crystal & space group & system & theory & remark & result \\
\hline
K2HfPoO6 & Fm-3m & - & DFT (PBEsol) & doubtful & harmonic mean of the directional hole effective masses 1.388 m_e \\
Cd6TiO8 & Fm-3m & - & DFT (PBEsol) & doubtful: the gap is so narrow that the bands may be inverted & harmonic mean of the directional hole effective masses 0.825 m_e \\
tetragonal magnesium copper aluminum sulfide (Mg2CuAlS4) & I-42m, #121 & - & SCAN & doubtful & harmonic mean of the directional hole effective masses 1.804 m_e \\
tetragonal Rb5RhTeO2 & P4/mmm, #123 & - & BEEF-vdW & doubtful & harmonic mean of the directional hole effective masses 4.263 m_e \\
monoclinic gold chromium sulfide (AuCrS2) & P2/c, #13 & - & DFT (r2SCAN) & not the ground state & harmonic mean of the directional hole effective masses 0.417 m_e; modulus of rigidity (Hill average) 36.36 GPa; VRH Young's modulus 95.89 GPa; maximum local spin moment 2.885 μ_B; νH 0.319; aggregate compressional wave velocity VP 4.445 km/s \\
monoclinic scandium gallium nitride (Sc5GaN6) & C2/m, #12 & +2% isotropic strain within the (001) plane & MS1 & - & harmonic mean of the directional hole effective masses 0.429 m_e \\
monoclinic C7H6As2 & P2_1, #4 & at the lattice parameters of C7H6P2 & HSE06+D3 & doubtful & harmonic mean of the directional hole effective masses 2.036 m_e \\
PbN3Br & P21/m & - & DFT (r2SCAN) & doubtful & harmonic mean of the directional hole effective masses 1.233 m_e \\
rhombohedral gold scandium oxide (AuScO2) & R-3m, #166 & at the lattice parameters of AgScO2 & PBEsol+U & - & harmonic mean of the directional hole effective masses 0.345 m_e; modulus of rigidity (Hill average) 47.62 GPa; VRH Young's modulus 129.0 GPa; elastic constant C11 212.3 GPa; elastic constant C12 77.35 GPa \\
monoclinic Si2C3 & C2/m, #12 & - & DFT-LDA & - & harmonic mean of the directional hole effective masses 0.424 m_e \\
rhombohedral ordered ScIn0.5Ga0.5O3 & R3, #146 & R3 chemical order, 67% hetero-pairs & DFT-LDA & doubtful & harmonic mean of the directional hole effective masses 2.237 m_e \\
monoclinic indium gallium aluminum phosphide (In3Ga2AlP6) & Pm, #6 & +2.25% [010]/[100] shear strain & DFT (r2SCAN) & - & harmonic mean of the directional hole effective masses 0.254 m_e; E_strain 2.044 meV atom⁻¹; σ_shear 1.270 GPa \\
monoclinic ordered Ba0.5Ca0.5Cu2O3 & P2_1/m, #11 & - & DFT (PBEsol) & doubtful: two programs disagree under PBEsol & harmonic mean of the directional hole effective masses 1.480 m_e \\
AgZnCdTlS4 & Ama2 & - & DFT (PBEsol) & doubtful: the gap is so narrow that the bands may be inverted & harmonic mean of the directional hole effective masses 0.123 m_e \\
Pb4CdS2Se3 & R-3m & on the lattice of Pb4MgS2Se3 & r²SCAN+SOC & - & harmonic mean of the directional hole effective masses 0.129 m_e \\
monoclinic hafnium titanium tin sulfide (Hf2Ti2SnS10) & C2/m, #12 & +1.6% isotropic strain within the (100) plane & r²SCAN+D3(BJ) & - & harmonic mean of the directional hole effective masses 0.743 m_e; E_strain 3.055 meV atom⁻¹; average in-plane stress (tensile positive) 1.522 GPa \\
trigonal lanthanum lithium cadmium arsenide (LaLiCdAs2) & P3m1, #156 & +0.75% isotropic strain within the (0001) plane & DFT-LDA & - & harmonic mean of the directional hole effective masses 0.223 m_e \\
monoclinic C8H2Cl4O4 & C2/m, #12 & - & vdW-DF2 & doubtful & harmonic mean of the directional hole effective masses 4.463 m_e \\
monoclinic ordered Rb1.5K0.5CuSb & Pm, #6 & - & DFT (r2SCAN) & doubtful & harmonic mean of the directional hole effective masses 1.921 m_e \\
triclinic MgAs4O8 & P-1, #2 & - & r²SCAN+D3(BJ) & doubtful: it relaxed to a cell whose proportions differ from the given one's by over 8% & harmonic mean of the directional hole effective masses 1.536 m_e \\
rhombohedral ordered K0.5Li0.5NbSe3 & R3, #146 & - & AK13 & - & harmonic mean of the directional hole effective masses 0.606 m_e \\
monoclinic hafnium tungsten oxide (HfWO5) & Pm, #6 & -1% isotropic strain within the (001) plane & DFT (PBEsol) & doubtful & harmonic mean of the directional hole effective masses 2.467 m_e \\
monoclinic MgK2SiTeSe3 & Cm, #8 & - & DFT (r2SCAN) & doubtful & harmonic mean of the directional hole effective masses 0.793 m_e \\
cubic Pb2CdSeO6 & Fm-3m, #225 & - & DFT (PBEsol) & doubtful & harmonic mean of the directional hole effective masses 1.648 m_e \\
monoclinic cesium aluminum telluride (CsAlTe2) & C2/c, #15 & - & AM05 & - & harmonic mean of the directional hole effective masses 0.970 m_e \\
tetragonal Rb2PbBr2I2 & I4/mmm, #139 & - & DFT (PBEsol) & - & harmonic mean of the directional hole effective masses 0.291 m_e \\
tetragonal barium lanthanum niobium oxide (BaLa2Nb2O9) & I4/mmm, #139 & - & DFT (PBEsol) & doubtful & harmonic mean of the directional hole effective masses 1.740 m_e \\
orthorhombic strontium tin titanium oxide (SrSn3Ti4O12) & Amm2, #38 & pressure: 16 GPa & MVS & - & harmonic mean of the directional hole effective masses 0.536 m_e \\
cubic KYHfTiO6 & F-43m, #216 & pressure: 4 GPa & mBJ & - & harmonic mean of the directional hole effective masses 1.361 m_e \\
rhombohedral ordered LiLuPdSi0.5Ge0.5 & R3m, #160 & - & mTASK & - & harmonic mean of the directional hole effective masses 0.178 m_e \\
monoclinic SbSe2 & C2/m, #12 & +2% isotropic strain within the (001) plane & DFT-LDA & - & harmonic mean of the directional hole effective masses 0.195 m_e \\
monoclinic C2H8N6NiS2 & P2_1/c, #14 & - & optB88-vdW & doubtful & harmonic mean of the directional hole effective masses 4.713 m_e \\